DFT results

compound & symmetry & method & bulk modulus [GPa] \\
\hline
AgBO₂ & #9 & DFT (r2SCAN) & 25 \\
WAl₆ & #63 & r2SCAN+rVV10 & 107 \\